Computed values

Compound; Space group; System; Functional; Remark; Result; observed
intermetallic Mn2Fe; I4/mmm; -; r2SCAN; -; bulk modulus 98 GPa; -
Ti4H5; P-42m; -; r2SCAN; -; "density 4.03 g/cm³; energy above competing phases 10 meV/atom; cohesive energy 3.83 eV/atom; states at Fermi level 0.51 per eV per atom"; -
cesium iron fluoride CsFeF3; C2/c; -; r²SCAN+U; -; "shear modulus 22 GPa; Young's modulus 59 GPa"; -
BaSrCu2O4; P4/mmm; (102) surface; r2SCAN; -; ionization energy 4.3 eV; -
CaGeTe2; R-3m; -; r²SCAN+rVV10; -; formation energy -0.9 eV/atom; -
KZrS2F; P21/m; -; r²SCAN+rVV10; -; net magnetic moment 0.0 μB/atom; -
calcium lead aluminum oxide CaPbAl4O8; Imm2; -; r2SCAN; -; net magnetic moment 0.0 μB/atom; -
(1 0 1)-oriented intermetallic BaNi2Zn9 surface; I41/amd; nonmagnetic calculation; r2SCAN; -; work function 3.2 eV; -
MgGeF6; R-3; -; HSE06; -; "computed least direct gap 8.73 eV; computed band gap with spin-orbit coupling 8.72 eV"; -
HgAg2SiTe4; I-42m; -; r2SCAN; -; computed band gap 0.2 eV; -
vanadium oxide V2O3; C2/c; -; r²SCANh; -; "largest atomic moment 1.45 μB; magnetisation 0.00 T; lead of parallel spins over the best other order -29 meV per magnetic atom"; ordered moment = 1.2 μB (monoclinic, for V, antiferromagnetic phase)
Tl2Ag2ThSe4; C2/m; -; r2SCAN; -; net magnetic moment 0.0 μB/atom; -
potassium silver chloride KAg2Cl3; Immm; -; a learned potential, at 300 K with vibrations, on a structure that the potential relaxed and DFT didn't; -; volume at 300 K with vibrations by a learned potential 25.55 Å³ per atom; -
indium tin telluride InSn3Te4; P4/mmm; -; r2SCAN; -; "density 6.40 g/cm³; energy above competing phases 32 meV/atom; cohesive energy 2.94 eV/atom; states at Fermi level 0.19 per eV per atom"; -
lithium magnesium hydride Li2MgH4; Pbam; -; r²SCAN+rVV10; -; volume 9 Å³/atom; -
MgSb2Te4; R-3m; -; diffusion Monte Carlo on cohesion (with LDA's fixed nodes, against r²SCAN+rVV10); -; correction by diffusion Monte Carlo to the cohesive energy -0.08 eV per atom; -
intermetallic Eu2Pd3AuGa4; P4mm; -; r2SCAN; -; "shear modulus 19 GPa; Young's modulus 53 GPa"; -
intermetallic Ca2Al7; R-3m; -; r2SCAN; -; net magnetic moment 0.0 μB/atom; -
intermetallic LiPt7; Fm-3m; -; r2SCAN; -; computed band gap 0.0 eV; -
intermetallic SrTh3Bi4; Cmmm; -; r2SCAN; -; "density 9.55 g/cm³; energy above competing phases 0 meV/atom; cohesive energy 4.48 eV/atom; states at Fermi level 0.48 per eV per atom"; -
lithium niobite (NbLiO2); -; -; HSE06; -; "computed least direct gap 2.44 eV; density 5.81 g/cm³; energy above competing phases -118 meV/atom"; -
calcium boride CaB4; P4/mbm; (1 1 1)-oriented surface; r2SCAN; -; work function 3.3 eV; -
GaAgTeS; I212121; -; r²SCAN+rVV10; -; formation energy -0.4 eV/atom; -
half-Heusler LiMgSb; F-43m; (111) surface; r²SCAN+rVV10; may be polar; surface energy 0.7 J/m2; -
Nb4Fe4Si7; I4/mmm; -; r2SCAN; -; net magnetic moment 0.0 μB/atom; -
wolframite-type TaScO4; P2/c; gap: HSE06, wavelength: 265, thickness: 500; r2SCAN; -; computed Kane energy of the transition across the least direct gap 0.33 eV; -
AlCu2BS4; I-4; -; r2SCAN; -; volume 16 Å³/atom; -
wurtzite-derived Mg2SbN3; -; -; AFQMC on cohesion (with the RPA's size correction); -; "cohesive energy by AFQMC 3.946 eV per atom; share of the cohesive energy that comes from correlation 53 %"; -
rubidium sodium cerium oxide Rb2Na2CeO4; C2/m; -; HSE06; -; net magnetic moment 0.0 μB/atom; -
strontium rhodium oxide Sr6Rh5O15; R32; double counting: fixed, bands: r2scan, kelvin: 600; r²SCAN+DMFT at 600 K with a fixed double counting; -; magnetic ions' share of the states at the poorer edge of the gap by DMFT, taken as 0 if there is no gap or a wide band sets it 15 %; -
lithium calcium iodide Li2CaI4; C2/m; -; HSE06; -; computed least direct gap 5.11 eV; -
thallium bismuth fluoride TlBi2F7; P21/c; -; r²SCAN+rVV10; -; formation energy -2.5 eV/atom; -